First-principles data

formula & system & theory & remark & QCC C_Q for Zn-67 [MHz] \\
\hline
amorphous oxide with a metal composition of In:Ga:Zn = 3:1:2 & Zn atom (bonded to 4 O at 1.91 to 2.15 Å), no defects, quench #2 & HSE06 on r2SCAN geometries & such values missed their lab check; a learned potential made the glass & 28.1 \\
amorphous phase of InGaZnO$_{4}$ (270 K/ps quench) & Zn atom (bonded to 4 O; 3.41 Å from the defect) at interstitial H (charge +1; as a hydroxyl; nearest metals Ga at 2.4 Å, Zn at 2.5 Å, Zn at 2.6 Å, In at 2.9 Å and Zn at 2.9 Å) & HSE06 on r2SCAN geometries & such values missed their lab check; a learned potential made the glass; includes a lasting rearrangement of the glass & -14.8 \\
amorphous Ga-Zn oxide (Ga:Zn = 1:5) & Zn atom (bonded to 4 O; 2.60 Å from the defect) at interstitial H (charge -1; as H on metal; nearest metals Zn at 1.6 Å, Zn at 1.8 Å, Zn at 2.6 Å, Ga at 2.9 Å and Zn at 3.2 Å) & LAK on r2SCAN geometries & such values missed their lab check; a learned potential made the glass; usually not the lowest form at this charge & 24.0 \\
amorphous indium-zinc oxide (1:5 In:Zn) & Zn atom (bonded to 5 O; 2.54 Å from the defect) at interstitial H (charge -1; as a hydroxyl; nearest metals Zn at 2.4 Å, Zn at 2.5 Å, Zn at 2.5 Å, Zn at 2.5 Å and Zn at 2.6 Å) & LAK on r2SCAN geometries & such values missed their lab check; a learned potential made the glass; it may ionize in a larger cell; metals trap two of the electrons, and in HSE06 such forms are almost never as stable as charge +1 & 25.6 \\